Simulation summary

NiFeSe4(010) surface [P21/c], 11.6 Å thick by BEEF-vdW (remark: doubtful: it includes the strain energy of another functional's geometry) => surface energy 0.39 J m-2
Al2Ga4InAs7 [R3m], neutral Al antisite on the As site (site 5 of 7), 42-atom supercell, referenced to the pure elements by GGA-PBEsol => formation energy 2.41 eV